Q: What does r2SCAN give for HfMoC2 (P-4m2)?
A: The density of states N(E) averaged over approximately EF ± 0.2 eV is 0.463 states/eV per atom and the ⟨vF⟩ is 4.214 10⁵ m/s.

Q: What does PBEsol give for C15 ZrZn2 (Fd-3m)?
A: The density of states N(E) averaged over approximately EF ± 0.2 eV is 1.234 states/eV per atom, the unscreened plasma energy averaged over polarisation directions is 4.048 eV and the orientationally averaged ρλ figure of merit is 9.692 10⁻¹⁶ Ω m².

Task: estimate the PBE result for Nb3Sb (Pm-3n) (-1.2% uniaxial strain along [001]) (remark: doubtful).
Answer: density of states N(E) averaged over approximately EF ± 0.2 eV 0.482 states/eV per atom

Task: estimate the PW91 result for Ru2Pt intermetallic (P-3m1, trigonal).
Answer: density of states N(E) averaged over approximately EF ± 0.2 eV 1.101 states/eV per atom and ⟨vF⟩ 4.947 10⁵ m/s